the ZnInGaTeSe3(001) surface (P1, No. 1) (terminated by a half layer of Te over Se, from the bulk band edges) was studied in HSE06, where its ionization energy equals 6.3 eV.